Calculated properties

Mn substituting for Si at the coincidence interface of Si-terminated CoSi2(111) with N-terminated WC-type TaN(0001) (substituting for Si 3.6 Å from the interface plane, one solute atom per 0.86 nm², matched at 7:12 surface cells, rotated by 10.9°, TaN strained by -2.2% and -2.2%) was studied in DFT (r2SCAN) (remark: not checked against measurements; an idealized interface, with no sites tried inside the TaN; a lower structure may exist; the clean interface may be only metastable), where its segregation energy E_seg (zero: solute substituting in bulk CoSi2, negative: bound) equals -0.37 eV.